[LDA] NbMn (space group Pm-3m): D(E) averaged from about 0.4 eV below to about 0.4 eV above EF = 0.546 states/eV per atom